First-principles data

When Mg$_4$RhBi [C2/c] is calculated with r2SCAN, the mean Bader basin volume (Mg) is 9.5 Å³, the mean Bader basin volume (Rh) is 45.6 Å³ and the mean Bader basin volume (Bi) is 63.6 Å³.